DFT results

According to r²SCAN, a metal with a share of the trapped electrons at an O vacancy holding one H (charge -1; with two electrons trapped on metals) in amorphous In-Ga-Zn-O (In:Ga:Zn = 2:1:3) (remark: such values missed their lab check, which had only other elements; a learned potential made the glass; some sites may ionize in a larger cell; some sites include a lasting rearrangement of the glass; most sites are probably less stable than at charge +1) has an absolute value of C_Q(¹¹⁵In), averaged over 8 In-occupied sites of 346 MHz, a ¹¹⁵In C_Q magnitude (min. of 8 In sites) of 220 MHz, an upper end of the range of ¹¹⁵In C_Q magnitudes at 8 indium sites of 564 MHz and a ¹¹⁵In C_Q magnitude std. dev. (1σ, 8 In sites) of 121 MHz.
According to r²SCAN-D4/SMD//B3LYP-D4, the cleavage by aqueous HF of the Si-O bond of the Si(OH)₂-O unit in cyclic Si(OH)₂O(SiH₂O) (a model cluster for strained SiO₂) (microsolvated by 3 extra waters, 1 mol/L etchant, associative route) (remark: this method missed its lab check) has an activation free energy at 25 °C (largest rise from the reactants or any earlier minimum) of 23.8 kJ mol⁻¹ and a log₁₀(k_TST/s⁻¹) per bond (25 °C, [etchant] = 1 M) of 8.6.
At the r²SCAN level, the nitrogen–vacancy pair moving on the oxygen sublattice in theta-aluminum(III) oxide (path: the lowest for long-range travel along one line, charge +1) (remark: a rival form or path lies close; not checked against measurements) shows an energy barrier to migration with the cell volume changed hydrostatically by -1.5% of 2.883 eV, an energy barrier to migration with the cell volume changed hydrostatically by +1.5% of 2.983 eV, a hopping barrier for (001) biaxial strain of -2% of 2.566 eV, a hopping barrier for (001) biaxial strain of +2% of 3.256 eV, a hopping barrier at ε = -1% under uniaxial stress σ ∥ [100] of 2.667 eV and a hopping barrier at ε = +1% under uniaxial stress σ ∥ [100] of 3.208 eV.
According to transition-state theory on r²SCAN+rVV10, the reaction GeCl2(g) + Cl* → GeCl3* (insertion in a surface bond) at a surface Ge atom next to Si on Cl-covered Si(001)-2×1 (2.36 nm² cell) (remark: not checked against measurements) has a log10 k for the surface reaction of the adsorbed reactant (k in s⁻¹, 800 °C) of 8.7 and a log10 k for the surface reaction of the adsorbed reactant (k in s⁻¹, 1000 °C) of 9.2.
At the optB88-vdW//rev-vdW-DF2 level, the elementary step CH₂C(O)CHNCH₂O* + * → CH₂C(O)CHNCHO* + H* on Cu(111) (remark: the same calculation in rev-vdW-DF2 missed its lab check) shows a transition-state energy relative to the adsorbed reactant of 1.07 eV.
According to RPBE-D3//r²SCAN+rVV10, InMe3 adsorbed on Ge(100)-(2×1), with one H on each dimer atom (adsorbed without dissociation, 0.78/nm²) (remark: not checked against measurements; at best metastable, as a reacted form is lower in r2SCAN+rVV10) has an E_slab+ads − E_slab − E_ads,free of -0.45 eV.
At the HSE06 on r²SCAN geometries level, an O atom (bonded to 2 Ga and 1 Zn; to 2 Ga and 2 Zn without the defect; 2.62 Å from the defect) at an O vacancy holding one H (charge +1; as H on metal; the missing O was bonded to 1 In, 1 Ga and 1 Zn; nearest metals Ga at 1.8 Å, Zn at 1.9 Å, In at 2.2 Å, Zn at 3.2 Å and Ga at 3.2 Å) in amorphous InGaZnO₄ cooled from the melt at 270 K/ps (remark: such values missed their lab check; a learned potential made the glass) shows a ¹⁷O NMR quadrupolar coupling parameter C_Q of 5.93 MHz.
According to ωB97X-D3(BJ), gaseous TeCl(SH)⁺ (doublet, cation of: chloro(sulfanyl)tellurium) has a Hirshfeld charge of the tellurium atom of 0.68 e, a Hirshfeld charge of the chlorine atom of 0.07 e, a Hirshfeld charge on the SH ligand of 0.25 e, a Hirshfeld N_α − N_β for the Te atom of 0.66, a Hirshfeld N_α − N_β for the Cl atom of 0.09 and a Hirshfeld spin population on the sulfanyl ligand of 0.25.
At the r²SCAN level, the Σ7 (21-30)[0001] symmetric tilt grain boundary in hcp Ru (remark: this method missed its lab check) shows a specific grain boundary energy of 1.841 J m⁻² and an area-normalised excess volume of 0.29 Å.
According to optB86b-vdW, an antiparallel bilayer of HfSe2 in AbC AcB stacking (at -2% biaxial strain, sites lettered from the bottom, anions in capitals) (remark: not checked against measurements; rough, as the gap is nearly or fully closed) has a valence band edge E_v relative to the vacuum above the top surface of -5.300 eV and a conduction band edge with respect to the vacuum level above the slab of -5.188 eV.
According to LAK on r²SCAN+rVV10 geometries, arsenic-doped 2H-WSe₂ (P63/mmc) at a doping level of 6.7×10²⁰ atoms/cm³ (2.08% Se-site substitution) (layered crystal in bulk form, neutral dopant superlattice, r2SCAN+rVV10 cell parameters of the undoped host, SOC excluded) (remark: the same calculation in HSE06 missed its lab check; the sampled k-points may miss some valleys) has a conductivity effective mass of the undoped host with an equal hole concentration in jellium of 0.830 m₀ and an unscreened plasma frequency ħω_p (undoped host, same hole density, compensating jellium) of 1.06 eV.
At the HSE06 on r²SCAN geometries level, InGaZnO₄:Ta (R3m, 25% substitution on the Ga site, [Ta] = 3.1×10²¹ cm⁻³) (periodically doped crystal, Ga and Zn segregated by layer, neutral dopants, cell held at the pristine r2SCAN size and shape, no spin-orbit interaction) (remark: not checked against measurements; dopant states pin the Fermi level, so the carrier count is an estimate) shows a mean energy of the second-lowest minority-spin Ta d level in the conduction band (above the valence band edge) of 5.92 eV, a bottom of the second-lowest minority-spin Ta d level in the conduction band (above the valence band edge) of 5.68 eV, a top of the second-lowest minority-spin Ta d level in the conduction band (above the valence band edge) of 6.27 eV, a filling of the second-lowest minority-spin Ta d level in the conduction band of 0.0 % and a share on Ta of the second-lowest minority-spin Ta d level in the conduction band of 66 %.
According to harmonic transition-state theory on r²SCAN+rVV10//rev-vdW-DF2, the reaction MoO(NH)Cl* → MoO(HCl)N* on Mo/N-terminated β-Mo2N(001) (remark: the same calculation in rev-vdW-DF2 missed its lab check on barriers) has a log10(k_f/s⁻¹) at 200 °C of -13.3, a log10(k_f/s⁻¹) at 300 °C of -8.5, a log10(k_f/s⁻¹) at 400 °C of -5.1 and a common logarithm of the rate constant of the back reaction in s⁻¹ at 300 °C of 9.1.
At the r²SCAN+rVV10 level, one Co ad-atom on Co(0001), θ_S = 1/4 (remark: this method missed its lab check on metal adatoms; the added element's arrangement is assumed) shows an atomic adsorption energy with respect to the isolated atom (negative means binding) of -4.557 eV.
According to PBEsol on HSE06 geometries, oxygen-site carbon (CO) in ferroelectric orthorhombic hafnium(IV) oxide (charge -1, spin 1/2, on the O site with 4 Hf at a mean 2.18 Å, about C1 symmetry, nucleus: O with 3 Hf at 2.02 to 2.16 Å, 2.84 Å from the atom with the most spin) (remark: the electron may be partly the host's own) has a ¹⁷O isotropic hyperfine coupling constant of -5.37 MHz, a uniaxial hyperfine constant b of the oxygen-17 nucleus (A∥ = a + 2b) of -2.88 MHz, a quadrupolar coupling constant χ of oxygen-17 of 1.44 MHz and an integrated spin magnetization in the atom's Voronoi volume of 0.018 electrons.
At the PBEsol ΔSCF on r²SCAN+rVV10 geometries level, a Mo atom (bonded to O and 4 Cl, and to Al and Ru of the surface) of intact adsorbed MoOCl4 on bare RuAl(110) (coverage 1.00 per nm²) (remark: not checked against measurements; at best metastable, as a reacted form is lower; less sure for a transition metal in a compound) shows an E_B(Mo 3d5/2) + φ(adsorbate-free surface) − E_B(Mo 3d5/2 of gaseous MoOCl₄, site bonded to O and 4 Cl) of -6.21 eV.
At the r²SCAN+rVV10 with HSE06 band edges level, gallium-site tin (SnGa) in cubic gallium(III) antimonide (chemical potentials referenced to the elemental phases) (remark: an unsure finite-size correction; not checked against measurements) shows a formation energy (E_F = E_g/2) of 0.78 eV and a favoured charge state with the Fermi energy at the middle of the band gap of 1 e.
At the RPBE//r²SCAN+rVV10 level, the reaction O-AlMe(OiPr)* + O3 → O-Al(OiPr)(CH2-OOOH)* (oxidant's insertion; following O-H* + AlMe2(OiPr) → O-AlMe(OiPr)* + CH4; the grafted Al is bonded to one O and one OH of the surface) on SiO₂(101) surface (α-cristobalite) bearing 4.9 OH/nm² as single silanols (1.63 nm² supercell) (remark: not checked against measurements) shows an adsorption energy before reaction (negative if bound) of 0.08 eV, an E(product) − E(separated reactants) of -1.02 eV and a ΔE_rxn from the separated reactants to the product, at the most favourable site found of -1.37 eV.
At the optB88-vdW//r²SCAN+rVV10 level, the reaction [C5H7O2]* + Mo(C6H6)2 → [C5H7O2]Mo(C6H6)* + C6H6 at a full inhibitor layer of acetylacetone (enol) (bound by Hacac → C5H7O2* + ½ H2; 3.3 per nm²), less one molecule per cell, on Mo(110) (clean surface) (surface cell area 1.54 nm²) (remark: not checked against measurements; a structure isn't fully relaxed; other bonds change too) shows a ΔE_r for non-interacting reactants going to non-interacting products of -1.79 eV.
At the ωB97M-V//r²SCAN+rVV10 level, Si(100)-(2×1) with one OH and one H on each dimer (OH all on the same side of the row) and adsorbed Cl₂ (coverage 0.85 per nm², reacted: split into 2 × Cl (on Si), 1 Cl-Cl bond opened) (remark: not checked against measurements; other products may be lower) shows a ΔE_ads, reactive, from the gas phase (exothermic < 0) of -3.91 eV.
At the GGA-PBEsol level, a single Rh adatom on Rh(111) with Ta in a quarter of its top layer (remark: the added element's arrangement is assumed) shows a shortest adatom–Ta bond length at the global-minimum site of 2.35 Å, a h_ad at the global-minimum site (zero at the clean surface's outermost atom) of 1.89 Å, a Bader charge at the preferred adsorption site of -0.26 e and an absolute value of the Hirshfeld-projected spin moment on the adatom, most stable site of 0.00 μB.
At the binary-encounter-Bethe (BEB) theory on Hartree-Fock orbitals with an ωB97M-V threshold level, gaseous Et2O (name: diethyl ether) (remark: not checked against measurements) shows a total ionisation cross section σ_ion for 70 eV electrons of 12.3 Å², a total ionisation cross section σ_ion for 100 eV electrons of 12.1 Å², a total ionisation cross section σ_ion for 200 eV electrons of 9.84 Å², a total ionisation cross section σ_ion for 500 eV electrons of 5.85 Å² and a total ionisation cross section σ_ion for 1000 eV electrons of 3.56 Å².
At the ωB97M-V/SMD//B3LYP-D4 level, the second transition state in the aqueous cleavage of the Si-H bond of SiH(GeH3)2-H (a cluster model of SiGe) by F⁻ (3 further explicit waters, etchant at 1 mol/L, associative path; at this point: Si-H breaks and H transfer) shows a Si–H(leaving group) Wiberg bond index of 0.18, a charge of the central Si in Knizia's intrinsic atomic orbital scheme of 0.73 e and an IAO charge on the leaving H of -0.24 e.
At the ωB97M-V//ωB97X-D3(BJ) level, the gas-phase dissociative ionization e⁻ + THF → C4H7O⁺ (SMILES [CH]1CCCO1) + H + 2 e⁻ (parent molecule: tetrahydrofuran) shows a thermodynamic threshold energy at 0 K of 10.04 eV.
At the RPBE at r²SCAN's lattice level, a native oxygen interstitial (Oᵢ) in hafnium zirconate (#7) (polar ortho. phase, Hf and Zr (001) planes stacked alternately, O site of coordination number 3, net charge 0, C1 defect symmetry) (remark: the structure may be metastable in r2SCAN) shows an oxygen–oxygen bond distance in the defect centre of 1.462 Å.
At the transition-state theory on optB88-vdW//r²SCAN+rVV10 level, the reaction O-H* + Ru(EtCp)2 → O-Ru(EtCp)* + EtCpH (Ru(EtCp)2 = bis(ethylcyclopentadienyl)ruthenium) at a full inhibitor layer of trimethoxy(propyl)silane (bound by Si(nPr)(OMe)3 + H* → SiC5H13O2* + CH4O; 1.6 per nm²), less one molecule per cell, on amorphous Ta2O5 with 4.7 OH per nm² (1.27 nm² cell, gas at 10 Pa) (remark: not checked against measurements; one patch of a glass that a learned potential made; the slab has a lower form; with estimated vibrations) shows an activation energy from the local Arrhenius slope for gaseous product desorption at 250 °C of 2.06 eV and a base-10 logarithm of the product desorption rate constant in s⁻¹ at 250 °C of -0.2.
According to PBEsol + Boltzmann transport with a constant mean free path, RbIn₄ (#139) (r2SCAN-relaxed structure) (remark: the same calculation in r2SCAN missed its lab check; so anisotropic that a polycrystal's value can lie far from the mean) has an effective carrier density derived from the magnitude of the averaged Hall coefficient at 295 K of 1.87 ×10²² cm⁻³ and a Hall mobility μ_H at 295 K per nanometer of mean free path of 1.61 cm²/(V s).
According to r²SCAN ΔSCF on r²SCAN+rVV10 geometries, a surface Ta atom (bonded to 10 Ta, and to 2 C and 2 O of the adsorbate; level with the adsorbate-free surface's top heavy atom) beside the adsorbed product of the step Ru(dmbd)(CO)3 → Ru(dmbd)(CO)2* + CO* (dmbd = 2,3-dimethylbutadiene) on bare Ta(110) slab (adsorbed at an areal density of 0.81/nm²) (remark: its lab check passed, but had no case like this; the product may have lower forms) has an E_B(Ta 4f7/2) (E_F = 0, calibrated to one experimental line) of 22.41 eV, a binding energy offset of the tantalum 4f7/2 photoemission peak from the substrate's own peak of 0.84 eV, an initial-state part of BE(Ta 4f7/2) − BE(substrate Ta 4f7/2) of 0.78 eV and a Ta 4f7/2 XPS shift due to final-state effects, measured from the substrate's own peak of 0.06 eV.
At the transition-state theory on r²SCAN+rVV10 level, H2 adsorbed on amorphous Si3N4 with 4.3 NH2 and 4.3 NH per nm², carrying the product of N-H* + Ru(C6H6)(chd) → N-Ru(C6H6)(chd·H)* (surface cell area 1.16 nm²) (remark: not checked against measurements; one patch of a glass that a learned potential made; the precursor's own reaction is doubtful; the slab has a lower form) shows an activation energy for molecular desorption from the Arrhenius equation at 250 °C of 0.03 eV, a log10 of the prefactor of molecular desorption in s⁻¹ at 250 °C of 13.0, a log10(k_des/s⁻¹) for molecular desorption at 150 °C of 12.7, a log10(k_des/s⁻¹) for molecular desorption at 250 °C of 12.7, a log10(k_des/s⁻¹) for molecular desorption at 350 °C of 12.8 and a log10(k_des/s⁻¹) for molecular desorption at 450 °C of 12.8.
At the r²SCAN + harmonic transition-state theory level, a near-interface Si dangling-bond defect (two Ge neighbors, one O neighbor) in HfO₂/SiO₂/strained Si₀.₇₅Ge₀.₂₅(001) (lattice-matched in plane to Si) (0.4 Å into the Si0.75Ge0.25 from interface 4, the lower (001) face of Si0.75Ge0.25 against SiO2, total charge 0, reaction: Si-H + HF → Si-F + H2) (remark: one path at one site in one model; only H's modes are counted; no tunnelling; not checked against measurements) shows a hydrogen-to-deuterium isotope effect on the forward reaction rate at 125 °C of 3.1 and a hydrogen-to-deuterium isotope effect on the forward reaction rate at 400 °C of 2.1.
According to r²SCAN+rVV10, Mo interstitial inside the layer of free-standing monolayer 2H-WSe₂ has a preferred charge state when the Fermi level lies at the middle of the band gap of 0.00 e.
At the r²SCAN+rVV10 level, TiBr4 adsorbed on hydroxylated monoclinic ZrO2(-111), with 4.5 bridging OH per nm² (coverage 0.75 per nm², intact) (remark: not checked against measurements; a bond of the surface opens) shows an E_slab+ads − E_slab − E_ads,free of -2.78 eV.